{"compound": "Ba4SrAu2S4O4", "space_group": "Immm", "method": "MACE-MPA-0 (machine-learned potential)", "formation energy from the elements [eV/atom]": -1.63}
{"compound": "Hf2GaBi3", "space_group": "P-4m2", "method": "GGA-PBEsol", "K0 [GPa]": 88}
{"compound": "BaCoCuP2", "space_group": "I-4m2", "method": "r²SCAN+rVV10", "average volume per atom [Å3/atom]": 18.4}
{"compound": "LaTiNi2Ge2", "space_group": "P-3m1", "method": "r²SCAN", "average volume per atom [Å3/atom]": 17.3}
{"compound": "CaPt3P", "space_group": "P4mm", "method": "PET-MAD-S 1.6 (machine-learned potential)", "formation energy from the elements [eV/atom]": -0.98}
{"compound": "CrSnO2", "space_group": "P63/mmc", "system": "(11-20) plane strained biaxially by +1.5%, remaining dimensions unchanged", "method": "HISS", "magnetization M [μ_B/atom]": 0.74}
{"compound": "Pt10GaSn", "space_group": "P-1", "method": "HSE", "formation energy from the elements [eV/atom]": -0.34}
{"compound": "NaAlO2", "space_group": "I-42d", "method": "vdW-DF", "lowest Γ-point phonon frequency excluding acoustic modes (imaginary reported as negative) [cm-1]": 145.2}
{"compound": "CoAgTe4", "space_group": "P2/m", "system": "at 1 GPa", "method": "DFT-LDA", "average volume per atom [Å3/atom]": 22.9}
{"compound": "RbIBr2", "space_group": "R-3m", "method": "SevenNet-l3i5 (machine-learned potential)", "formation energy from the elements [eV/atom]": -1.07}
{"compound": "ordered Sr0.5Ca0.5ClBr", "space_group": "P-1", "method": "BLYP", "remark": "doubtful: it includes the strain energy of another functional's geometry", "mixing energy relative to SrClBr and CaClBr in the P21/m structure [meV atom⁻¹]": 4.092}
{"compound": "Ba2Cu2CoO2Se2", "space_group": "I4/mmm", "method": "r²SCAN", "remark": "doubtful", "average volume per atom [Å3/atom]": 18.4}
{"compound": "In6NP2As3", "space_group": "P3m1", "system": "-2% biaxial strain in the (0001) plane", "method": "r²SCAN", "remark": "without LO-TO splitting", "ω_max(Γ) [cm-1]": 503}
{"compound": "CdN6", "space_group": "C2", "method": "HSE", "average volume per atom [Å3/atom]": 15.7}
{"compound": "KLuO2", "space_group": "R-3m", "method": "r²SCAN", "ε(0)": 13.3}
{"compound": "CsAgH2I4", "space_group": "I422", "method": "GGA-PBEsol", "average volume per atom [Å3/atom]": 32.1}